{"formula": "HgAl₂S₄", "sg": "I4₁/amd", "case": "Tl_Hg defect, 1 of 4 replaced", "xc": "MACE-MPA-0 (machine-learned potential)", "energy of substitution [eV]": 0.35}
{"formula": "Ga3AlN4", "sg": "Pm", "xc": "DFT-PBE", "lattice parameter a [Å]": 5.195, "b [Å]": 3.196, "unit-cell edge length c [Å]": 5.533}
{"formula": "rutile tin(IV) oxide", "case": "(100) surface, 4.8 Å thin film", "xc": "DFT-r2SCAN", "remark": "doubtful: it includes the strain energy of another functional's geometry", "surface energy per unit area [J/m2]": 1.51}
{"formula": "titanium monosilicide (TiSi)", "sg": "Cmmm", "case": "(010) surface, 10.3 Å thin film", "xc": "DFT (LDA)", "electron work function [eV]": 3.89}